First-principles data

| formula | system | method | remark | quadrupole coupling C_Q of ⁶⁷Zn [MHz] |
|---|---|---|---|---|
| amorphous InGaZnO₄ with a low mass density of 5.24 g cm⁻³ | Zn atom (bonded to 4 O; 3.52 Å from the defect) at interstitial H (charge -1; as H on metal; nearest metals In at 1.8 Å, In at 2.9 Å, Zn at 3.3 Å, In at 3.4 Å and Zn at 3.5 Å) | LAK on r2SCAN geometries | such values missed their lab check; a learned potential made the glass; usually not the lowest form at this charge | 23.2 |